DFT results

formula  system  functional  remark  result
amorphous WO₃ with 4.1 × 10¹⁴ OH/cm² (model of W native oxide)  reaction [C2H3O2]* + HfCl4 → Cl* + [C2H3O2]HfCl3 at a full inhibitor layer of acetic acid (bound by AcOH + OH* → C2H3O2* + H2O; 3.4 per nm²), in-plane cell area 1.46 nm²  optB88-vdW//r2SCAN+rVV10  not checked against measurements; one patch of a glass that a learned potential made  reaction energy to the adsorbed products, relative to the separated reactants -0.90 eV; energy of the separated products relative to the separated reactants 0.02 eV
interstitial Rh in amorphous Al₂O₃  EF at midgap  HSE06 on r2SCAN geometries  not checked against measurements; a learned potential made the glass  stable charge state q 1 e
gas-phase dissociative electron attachment e⁻ + Cu(dmap) → Cu⁻ + dmap  dmap: 1-dimethylamino-2-propoxo  r2SCAN-D4//ωB97X-D3(BJ)  not checked against measurements  thermochemical reaction threshold ΔE(0 K) 1.65 eV
bare Rh(111)  Sn atom (bonded to 4 N, and to 2 Rh of the surface) of intact adsorbed Sn(NMe2)4, coverage 1.01 per nm²  r2SCAN ΔSCF on r2SCAN+rVV10 geometries  not checked against measurements; partly dissociated, with a bond stretched by over 18%; at best metastable, as a reacted form is lower  core-level Sn 3d5/2 binding-energy shift (relative to Sn bonded to 4 N in gaseous Sn(NMe2)4, after adding the adsorbate-free surface's work function) -1.25 eV; initial-state part of the Sn 3d5/2 shift (relative to Sn bonded to 4 N in gaseous Sn(NMe2)4, after adding the adsorbate-free surface's work function) 1.09 eV; final-state (screening) part of the Sn 3d5/2 shift (relative to Sn bonded to 4 N in gaseous Sn(NMe2)4, after adding the adsorbate-free surface's work function) -2.34 eV